Q: What does r2SCAN+rVV10 give for LaOBr3 [P21]?
A: The net magnetic moment μ is 0.0 μ_B/atom.

Q: What does r²SCAN give for LaZn2Ga2 [No. 139]?
A: The heat of formation is -0.6 eV atom⁻¹.

Q: What does r²SCAN give for Ba3Lu2MoO9 [No. 164]?
A: The volumetric mass density is 7.42 g/cm^3, the energy relative to competing phases is -21 meV/atom and the energy of cohesion is 6.27 eV atom⁻¹.

Q: What does r2SCAN, of the electrons alone give for RhAsS [No. 29]?
A: The optical index n is 4.043 and the Δn is 0.046.

Q: What does r²SCAN give for Cs2GeSe4 [C2/m]?
A: The high-frequency dielectric constant ε∞ is 4.26.

Q: What does r²SCAN give for Ti4NiH5 [No. 44]?
A: The net magnetic moment μ is 0.0 μ_B/atom.

Q: What does HSE give for AgHgGaSe3 [No. 9]?
A: The calculated Eg (direct) is 0.97 eV.

Q: What does HSE give for KSn4(PO4)3 [No. 219]?
A: The calculated Eg (direct) is 4.83 eV.

Q: What does r²SCAN give for VAl3 [No. 139]?
A: The heat of formation is -0.3 eV atom⁻¹.
As measured, VAl3 (ξ, I4/mmm) has a formation enthalpy of -110 kJ/mol.

Task: estimate the HSE result for LiCuSe [No. 129].
Answer: calculated VBM–CBM gap 1.8 eV

Task: estimate the r²SCAN result for Li2HgSiO4 [No. 62].
Answer: net magnetic moment μ 0.0 μ_B/atom

Task: estimate the r²SCAN result for SnGeO3 [No. 148].
Answer: electron effective mass 0.99 m_e

Task: estimate the r²SCAN result for Ba2Au2Al6Si3 [No. 107].
Answer: volumetric mass density 5.63 g/cm^3, energy relative to competing phases 33 meV/atom, energy of cohesion 4.01 eV atom⁻¹ and DOS at EF 0.33 per eV per atom

Q: What does r2SCAN+rVV10 give for TlAsTe2 [R-3m]?
A: The average volume per atom is 30 Å^3/atom.

Task: estimate the BEEF-vdW result for TiRe2Al [Fm-3m].
Answer: heat of formation -0.2 eV atom⁻¹

Q: What does r²SCAN give for KLiZnO2 [No. 62]?
A: The volumetric mass density is 3.50 g/cm^3, the energy relative to competing phases is 49 meV/atom and the energy of cohesion is 3.58 eV atom⁻¹.

Q: What does HSE give for Bi13O20 [No. 146]?
A: The calculated Eg (direct) is 2.38 eV and the calculated fundamental gap including spin–orbit effects is 2.40 eV.

Task: estimate the r2SCAN+rVV10 result for AuScO2 [No. 194].
Answer: average volume per atom 14 Å^3/atom

Task: estimate the r2SCAN, from the optical spectrum result for B2 YTl.
Answer: plasma frequency of the Drude term 4.30 eV

Q: What does r2SCAN+rVV10, averaged at 300 K give for In2SeS [No. 160]?
A: The avg. mh* is 0.38 m_e.

Task: estimate the PBEsol with the coupling to phonons result for LiHg3 [No. 221].
Answer: Sommerfeld coefficient 5.69 mJ/(mol K²)

Task: estimate the r²SCAN result for NaTlS2 [No. 140].
Answer: heat of formation -0.6 eV atom⁻¹

Q: What does r2SCAN+U give for delafossite CuFeO2 [R-3m]?
A: The minimum splitting between the top two valence bands near the VBM is 0.00 eV, the lowest hole effective mass in any crystal direction is 2.80 m_e, the mh* along the heaviest direction is 8.94 m_e and the energy separation to the next band at the valence band maximum is 0.66 eV.

Q: What does r²SCAN give for ScTi2Os3 [No. 123]?
A: The ρph(300 K) along the best-conducting direction (r2SCAN) is 4.89 μΩ-cm, the r2SCAN electrical resistivity anisotropy ratio (max/min) is 1.33, the ρph(77 K) from Ziman's formula with r2SCAN is 0.68 μΩ-cm, the r2SCAN relative temperature coefficient of the electron-phonon resistivity, d(ln ρ)/dT, at 300 K is 0.38 % per K, the electron mean free time in the Drude model at 300 K is 29.4 fs and the plasma energy ħω_p (r2SCAN) is 5.59 eV.

Task: estimate the PBEsol, quasi-harmonic to first order result for CaPdAs [No. 187].
Answer: orientationally averaged linear TEC α at T = 300 K (GGA-PBEsol) 12.1 10⁻⁶/K, DFT-PBEsol average linear TEC in the range 300–1000 K 12.7 10⁻⁶/K and PBEsol Grüneisen parameter γ at 300 K 1.09

Task: estimate the r2SCAN+rVV10 with independent particles and HSE06's gap result for BCN [No. 44].
Answer: electronic contribution to the relative permittivity at the independent-particle level 7.46, polarization-dependent absorption edge shift 3.10 eV and theoretical maximum solar cell efficiency for a film 500 nm thick 33.1 %

Task: estimate the r²SCAN result for MgHgIn [No. 107].
Answer: average volume per atom 23 Å^3/atom

Task: estimate the r²SCAN result for CaCo2PtO6 [No. 5].
Answer: average volume per atom 12 Å^3/atom

Task: estimate the r2SCAN+rVV10 result for PdHBr [P3m1].
Answer: heat of formation -0.1 eV atom⁻¹

Q: What does RPBE give for YbMg(CO3)2 [R-3] (compare: mixture)?
A: The RPBE equilibrium volume is 11.74 Å^3/atom and the E_form (GGA-RPBE) is -1.954 eV atom⁻¹.

Q: What does r2SCAN+rVV10 give for LaRh [Pm-3m]?
A: The heat of formation is -0.6 eV atom⁻¹.
In experiments on LaRh (Cmcm), the formation enthalpy is -0.584 eV/atom (298 K, high temperature calorimetry).

Q: What does r²SCAN give for KCdP [No. 194]?
A: The heat of formation is -0.5 eV atom⁻¹.